With r²SCAN+rVV10, we obtain for C15H13Br3N2O3 (P-1) a theoretical band gap of 2.3 eV.

Calculations on tetragonal Cl1 Gd1 Po1 (P4/nmm, #129) with HSE06 yield a theoretical band gap of 0.9 eV.

With r2SCAN, we obtain for trigonal B1 Ba2 Cl1 O3 (P-3m1, #164) a ΔEf of -3.0 eV per atom.

With r²SCAN+rVV10, we obtain for orthorhombic Fe1 Se5 Ta2 (Cmcm, #63) (remark: metallic, and in good metals electrons carry most of the heat) a Pugh's ductility index (B/G) of 1.75, a longitudinal elastic wave velocity (vl) of 2.90 km/s, a speed of sound (transverse waves) of 1.65 km/s, a mean sound velocity vm of 1.84 km/s, a ΘD of 194 K and a minimal lattice thermal conductivity (k_min) of 0.44 W m-1 K-1.

With r2SCAN, we obtain for tetragonal La2 Mg1 Ni4 Sn3 (P-4m2, #115) an interband imaginary permittivity ε″ at 0.5 eV of 81, an interband imaginary permittivity ε″ at 0.75 eV of 35, an interband imaginary permittivity ε″ at 1 eV of 21, an interband imaginary permittivity ε″ at 1.25 eV of 19, an interband imaginary permittivity ε″ at 1.5 eV of 18 and an interband imaginary permittivity ε″ at 2 eV of 12.

Calculations on Fr4AuCl3 (Cmmm) with r²SCAN+rVV10 yield a closest Fr–Cl contact distance of 3.51 Å and a closest Fr–Au contact distance of 3.59 Å.

Calculations on monoclinic O5 Te1 Th1 (C2/c, #15) with HSE06 yield a theoretical Eg^dir of 4.11 eV, a theoretical energy gap including spin-orbit interaction of 3.87 eV and a theoretical lowest direct bandgap including spin-orbit interaction of 4.12 eV.

With r2SCAN, we obtain for triclinic SrCaBiCmO₆ (P-1, #2) a theoretical band gap of 1.3 eV.

With r2SCAN, we obtain for Sr2Ca6PtAg (Fm-3m) an interband imaginary permittivity ε″ at 3 eV of 2.7 and an interband imaginary permittivity ε″ at 5 eV of 2.3.

Calculations on the 99Ru Mössbauer effect in orthorhombic Ca1 Ru2 Si2 (Fddd, #70) with r2SCAN yield a chemical isomer shift of Ru relative to ruthenium metal of -0.21 mm/s, a Ru quadrupole coupling constant of 0.86 mm/s, an EFG tensor eigenvalue Vzz for Ru of 11.1 ×10²¹ V/m² and an EFG asymmetry (Ru) of 0.06.

With r2SCAN, we obtain for hexagonal Am3 Ga1 Mn1 S7 (P6₃, #173) a density of states at the Fermi energy of 0.47 per eV per atom.

Calculations on Ag2HgSiTe4 (I-42m) with r²SCAN+rVV10 shifted to the HSE06 gap yield a no(589 nm) of 3.30 and a refractive index for 589 nm light polarised parallel to the c-axis of 3.84.